DFT results

* cubic NiIrCuGe in F-43m: r2SCAN meta-GGA shortest Ir–Cu distance 2.53 Å, shortest Ni–Cu distance 2.53 Å, shortest Ni–Ge distance 2.53 Å
* triclinic VP2S6 in P1: r²SCAN+rVV10 K/μ 1.48, longitudinal wave velocity 4.28 km/s, shear sound velocity 2.55 km/s, Debye velocity 2.82 km/s, Debye temperature (Θ_D) 304 K, κ_min 0.68 W/mK
* C14H14BrNO2 in Cc: r²SCAN+rVV10 shifted to the HSE06 gap long-wavelength refractive index 1.70, optical dielectric constant 2.90, real refractive index (589 nm) 1.73, birefringence Δn at long wavelengths 0.222, birefringence at a wavelength of 589 nm 0.241, V_d 35
* tetragonal NiRhIn2 in P4/mmm: r2SCAN meta-GGA V_zz(In) -4.87 ×10²¹ V/m², quadrupole asymmetry parameter for indium 0.61, magnitude of the In quadrupole coupling constant 91.0 MHz, highest zero-field quadrupole resonance frequency of the In nuclei 14.7 MHz
* rhombohedral BaPdZnGa in R3m: r2SCAN meta-GGA stiffness coefficient c11 114 GPa, stiffness coefficient c12 53.9 GPa, stiffness coefficient c13 22.3 GPa, stiffness coefficient c33 81.2 GPa, stiffness coefficient c44 9.2 GPa, stiffness coefficient c14 -2.0 GPa
* triclinic ordered CuIn0.75Al0.25Se2 in P1: r2SCAN meta-GGA stiffness coefficient c44 22.5 GPa, stiffness coefficient c55 35.0 GPa, stiffness coefficient c66 35.3 GPa, stiffness coefficient c14 -0.4 GPa, stiffness coefficient c15 0.2 GPa, stiffness coefficient c16 0.1 GPa
* C16H12BrNO5S in P-1: r²SCAN+rVV10 E above hull 287 meV per atom, cohesive energy of the solid 5.09 eV atom⁻¹, volumetric mass density 1.80 g/cm^3
* orthorhombic LaCuIn4 in Cmcm: r2SCAN meta-GGA shortest Cu–In distance 2.62 Å, NN In–In separation 2.95 Å, shortest La–In distance 3.28 Å
* hexagonal BaInGe in P63/mmc: r2SCAN meta-GGA Ba 5d PDOS at E_F (states/eV/Ba atom) 0.62, In 5s PDOS at E_F (states/eV/In atom) 0.041, In 5p PDOS at E_F (states/eV/In atom) 0.31, Ge 4s PDOS at E_F (states/eV/Ge atom) 0.013, Ge 4p PDOS at E_F (states/eV/Ge atom) 0.28
* monoclinic TlAg2ReBr8 in P2/m: r²SCAN+rVV10 volume 28.4 Å³/atom
* triclinic C26H32Cd2N6O12 in P-1: r²SCAN+rVV10 conduction-band effective mass at 18° from [01−1] 8.5 mₑ, m_e* at 8° from a 9.7 mₑ, effective mass of electrons (24° from the normal to the a–c plane) 18 mₑ
* C22H36N2O8S2 in P-1: r²SCAN+rVV10 m_e* at 3° from a 2.0 mₑ, effective mass of electrons (6° from the normal to the a–c plane) 9.8 mₑ
* rhombohedral NaCeBe2H8 in R-3: r2SCAN meta-GGA effective mass of electrons 49.00 mₑ
* orthorhombic K2BaSnSb2 in Pmc21: r²SCAN+rVV10 average Bader volume of K 24.7 Å3, average Bader volume of Ba 30.6 Å3, average Bader volume of Sn 37.4 Å3, average Bader volume of Sb 53.8 Å3
* IrPd2Ga8 in C2/m: r2SCAN meta-GGA absorptive part of the interband relative permittivity at 0.5 eV 66, absorptive part of the interband relative permittivity at 0.75 eV 55, absorptive part of the interband relative permittivity at 1 eV 44, absorptive part of the interband relative permittivity at 1.25 eV 35, absorptive part of the interband relative permittivity at 1.5 eV 33, absorptive part of the interband relative permittivity at 2 eV 21
* tetragonal Y2ZnGa in P4/mmm: r2SCAN meta-GGA V_zz(Y) -0.11 ×10²¹ V/m², quadrupole asymmetry parameter for yttrium 0.33, V_zz(Zn) -0.92 ×10²¹ V/m², quadrupole asymmetry parameter for zinc 0.00, magnitude of the Zn quadrupole coupling constant 2.72 MHz, highest zero-field quadrupole resonance frequency of the Zn nuclei 0.816 MHz